Simulation summary

When the reaction Fe(CO)5 → Fe(CO)4* + CO (neutral ligand's displacement) on α-cristobalite SiO2(101) with 4.9 single silanols per nm² (1.63 nm² cell) is calculated with transition-state theory on r²SCAN+rVV10 (remark: not checked against measurements), the log₁₀ of the first-order rate constant for reaction from the adsorbed state, in s⁻¹, at 300 °C is -0.8 and the log₁₀ of the first-order rate constant for reaction from the adsorbed state, in s⁻¹, at 400 °C is 1.3.

We ran transition-state theory on rev-vdW-DF2//r²SCAN+rVV10 on the reaction GeCl3* + H* → GeCl2* + HCl(g) (elimination from an adsorbed fragment; the group's Cl leaves with the other site's H) at two bonded surface atoms (Ge-GeCl3 and Ge-H) on otherwise hydrogen-terminated Ge(110) surface (1.36 nm² cell) (remark: not checked against measurements; the products lie above the transition state) and found that its log10 of k in 1/s for the activated step at a temperature of 300 °C is 0.9, its log10 of k in 1/s for the activated step at a temperature of 400 °C is 2.8 and its log10 of k in 1/s for the activated step at a temperature of 500 °C is 4.2.

We ran transition-state theory on HSE06-D3(BJ)//r²SCAN+rVV10 on the reaction N-Zr(NH2)2(NMe2)* + NH3 → N-Zr(NH2)3* + HNMe2 (co-reactant's ligand exchange; following N-H* + Zr(NMe2)4 → N-Zr(NMe2)3* + HNMe2 and then N-Zr(NMe2)3* + NH3 → N-Zr(NH2)(NMe2)2* + HNMe2 and then N-Zr(NH2)(NMe2)2* + NH3 → N-Zr(NH2)2(NMe2)* + HNMe2; the grafted Zr is bonded to one N, one NH and one NH2 of the surface) on β-Si3N4(0001) (NH2: 6.0/nm², NH: 6.0/nm²) (1.50 nm² cell) (remark: r2SCAN+rVV10 missed its lab check on barriers; the products lie above the transition state) and found that its log10 of the first-order rate constant in s⁻¹ for barrier crossing from the adsorbed state at 300 °C is 5.3 and its log10 of the first-order rate constant in s⁻¹ for barrier crossing from the adsorbed state at 400 °C is 6.4.